InAlSc₂YN₅ [C2/m, #12] by SevenNet-0 (machine-learned potential) => ΔEf -1.25 eV/atom
FeSi2, (110) film, about 8 Å thick by DFT (LDA) => vacuum work function 4.85 eV
Ru₂ZrBa₃O₉ [P6₃/mmc, #194], Bi_Ru defect, 1 in 4 by SOGGA => DOS within ~0.4 eV of EF 0.435 states/eV per atom
Mo₄Sc₄B₅C [P1, #1] by OFR2 => DOS within ~0.4 eV of EF 0.477 states/eV per atom
CuLuAs₂ [P4/nmm, #129], Mn_Cu defect, 1 in 8 by r²SCAN+rVV10 (remark: doubtful: it includes the strain energy of another functional's geometry) => substitution energy E_sub -0.49 eV
GaCr₂C MAX phase, B_C defect, 25% B by DFT (LDA) => DOS within ~0.4 eV of EF 0.888 states/eV per atom, M_tot per cell 0.000 Bohr magnetons, maximum spin magnetic moment on a single atom 0.000 Bohr magnetons, spin polarization near the Fermi level 1.31 %
AlIn₅ [Cmmm, #65] by r²SCAN+SOC => ΔEf 0.09 eV/atom
Sr4Sn2SbP3 [Cm] by DFT-r2SCAN => harmonic mean of the directional hole effective masses 0.292 mₑ, ΔH_mix relative to Sr₂SnSb₂ (Cmc21) and Sr₂SnP₂ (Cmc21) 13.27 meV atom⁻¹
ordered PbSnTe₁.₅Se₀.₅ [Cm, #8] by r²SCAN+rVV10 => ΔEf -0.39 eV/atom
SrGeN₂ [I-42d, #122] by TASK => computed band gap 4.28 eV
In₃Rh₂Sc₃ [P-62m, #189], Sn_In defect, 1 in 9 by PET-MAD-S 1.6 (machine-learned potential) => substitution energy E_sub -0.19 eV
Li2CaAg2P2 [R-3m], (10-11) surface, 10.9 Å film by DFT-r2SCAN => electron affinity (EA) 3.07 eV
B₄AsP₃ [P-43m, #215] by GFN1-xTB (tight binding) => harmonic mean of the directional hole effective masses 0.224 mₑ, G_Hill 132.9 GPa, Hill Young's modulus EH 311.7 GPa, maximum zone-centre vibrational frequency of the computational cell 760.9 cm-1, ΔH_mix relative to BP (F-43m) and BAs (F-43m) 16.47 meV atom⁻¹, Poisson's ratio (Hill) 0.173
NiRh₂YSi₂ [Imma, #74], Pt_Ni defect, 1 in 6 by DFT-r2SCAN => DOS within ~0.4 eV of EF 0.361 states/eV per atom
Al₃Cu₃Ni₂ [P-62m, #189] by DFT-r2SCAN => unit-cell parameter a 6.490 angstrom, lattice constant c 2.702 angstrom
ordered W₀.₅Mo₁.₅CuAl₅ [Cmmm, #65], neutral Mo_Al defect (next to 6 Al, 2 Cu, 2 Mo and 2 W), 32-atom cell by HISS => DOS within ~0.4 eV of EF 0.184 states/eV per atom
HfTe [P4/nmm], Mo substituting for Hf, 1 in 16 by OFR2 => DOS within ~0.4 eV of EF 0.553 states/eV per atom
CdInSbS [R3m], (11-20) surface, 6.6 Å film by r²SCAN+SOC (remark: doubtful: it includes the strain energy of another functional's geometry) => surface energy 0.37 J/m^2
Pd₂LuSi [Pnma, #62], Bi_Si defect, 1 in 8 by DFT-r2SCAN => unit-cell parameter a 7.225 angstrom, unit cell dimension b 7.006 angstrom, lattice constant c 5.512 angstrom, average distance from the dopant site to its 6 nearest neighbors 2.719 angstrom, relative change in volume per atom 3.325 %
Ta5Si3 [Fmmm], Pb substituting for Ta (11-fold site), 1 in 20 by WC (remark: doubtful: it includes the strain energy of another functional's geometry) => substitution energy E_sub 4.48 eV
Sr2Ag3InBi4 [C222], Mg substituting for Ag (4-fold site), 1 in 9 by DFT-HSE06 => substitution energy E_sub -0.28 eV
NaInTiF6 [P312], neutral F vacancy, 27-atom cell by DFT-HSE06 (remark: doubtful) => computed maximum gap around the Fermi energy 2.359 eV
AlCo₂Ge₂ [C2/m, #12] by DFT-r2SCAN => DOS within ~0.4 eV of EF 0.420 states/eV per atom
ordered Hf₀.₂₅Zr₀.₅Ti₀.₂₅N (11-20) [P-6m2, #187], 4.6 Å film by r²SCAN+SOC => DOS within ~0.2 eV of EF 0.619 states/eV per atom
HfS₂, N_S defect in a sheet, 1 in 24 by DFT-r2SCAN => unit-cell parameter a 3.622 angstrom, out-of-plane distance between the outermost atoms 2.967 angstrom, average distance from the dopant site to its 3 nearest neighbors 2.040 angstrom, change in the in-plane area per atom -1.484 %
Ag₈Pd [I4/mmm, #139], neutral Agᵢ defect, 27-atom cell, Pd-rich by r²SCAN+rVV10 (remark: doubtful: the cell, or its vacuum, may be too small for this result) => defect formation enthalpy ΔHf 5.03 eV
Au₃Pt [C2/m, #12] by WC => DOS within ~0.4 eV of EF 0.312 states/eV per atom
SnSi3 [P3m1], neutral Sn vacancy (site 2 of 3), 36-atom cell, Si-rich by DFT-r2SCAN => defect formation enthalpy ΔHf 3.39 eV
In₅Ti₂Zr [I4/mmm, #139] by DFT (LDA) => DOS within ~0.2 eV of EF 0.556 states/eV per atom
Bi₃La (100) [I4/mmm, #139], 9.4 Å film by DFT-PBEsol => DOS within ~0.2 eV of EF 0.666 states/eV per atom
TlCsTe (11-20) [P3m1, #156], 12.4 Å film by DFT-HSE06 => electron affinity (EA) 2.30 eV
CsCl-type PtSc (110), 11.5 Å film by rev-vdW-DF2 (remark: doubtful: it includes the strain energy of another functional's geometry) => surface energy 1.41 J/m^2